DFT results

With PET-MAD-S 1.6 (machine-learned potential), we obtain for a neutral N vacancy (site 2 of 4) in Zr8CN7 (P4/mmm) (32-atom cell, from the pure elements) a defect formation enthalpy ΔH_f of 3.16 eV.